According to r2SCAN+rVV10, the reaction Nb-O + HBr → Nb-Br + H-O of one molecule with one Nb-O bond in non-crystalline Nb₂O₅ (product of attack on a representative 1.91 Å Nb–O bond, attacked Nb initially coordinated by 5 O, leaving O by 2 Nb at 151° to that bond) (remark: a learned potential made the glass; other bonds change too; the molecule splits at another bond first; the attacked bond doesn't fully break) has a QTAIM charge of the attacked Nb center of 2.64 e, a Bader effective charge of the departing O atom of -1.29 e, a Bader charge of the bromine from the molecule of -0.39 e and a net Bader charge on the transferring H of 0.65 e.